First-principles data

Within DFT (r2SCAN), AlRh$_3$Zn$_2$ (Cmmm, No. 65) is found to have a reflectance (450 nm) of 49 %, a reflectance (550 nm) of 48 %, a reflectance (633 nm) of 49 % and a reflectance (650 nm) of 49 %.
Sc$_3$Se$_6$Y (P2$_1$/m, No. 11) was studied in DFT (r2SCAN), where its energy above hull equals 38 meV/atom, its cohesive energy equals 5.13 eV/atom and its density equals 4.87 g/cm³.
Within r2SCAN+U, Ba$_{10}$NbNiO$_{30}$Ti$_8$ (I4/mmm, No. 139) is found to have a quadrupole coupling size (Nb) of 16.2 MHz and a highest NQR line (Nb) of 2.70 MHz.
At$_5$In$_3$Tl$_2$ (C2/m, No. 12) was studied in r2SCAN+rVV10, where its electrons per atom (filled shells, In 5p) equals 1.1, its band centre from the valence band top (filled shells, In 5p) equals -3.59 eV, its electrons per atom (filled shells, At 6p) equals 5.1 and its band centre from the valence band top (filled shells, At 6p) equals -2.49 eV.
Within hybrid DFT (HSE06), Tl3Cu2CrF9 (C2/m) is found to have a sizes of the largest moments within atomic spheres (Cr) of 2.43 μB and a sizes of the largest moments within atomic spheres (Cu) of 0.43 μB.
Within r2SCAN+U, AlCrCu$_2$O$_4$ (P-3m1, No. 164) is found to have a shear modulus of 72.2 GPa, a Young's modulus of 191 GPa, a Poisson ratio of 0.32, a density of 5.41 g/cm³, a hydrostatic bulk modulus of 167 GPa and a universal anisotropy index of 2.1.
Within r2SCAN+U, MgCoBO4 (Pnma) is found to have a gap slope with pressure of 16.1 meV/GPa, a computed gap slope with log volume of -3.00 eV, a computed least direct gap slope with log volume of -3.13 eV and a hydrostatic bulk modulus of 186 GPa.
Al$_3$C$_5$Ti$_3$ (P6$_3$/mmc, No. 194) was studied in DFT (r2SCAN) (remark: metallic, and in good metals electrons carry most of the heat), where its bulk over shear modulus equals 1.31, its longitudinal sound speed equals 10.3 km/s, its transverse sound speed equals 6.34 km/s, its mean sound speed equals 7.00 km/s, its Debye temperature equals 947 K and its minimum lattice thermal conductivity equals 2.6 W/(m K).